Simulation summary

When In2Al2NP3 (space group P3m1) is calculated with r²SCAN, the calculated bandgap energy is 0.00 eV.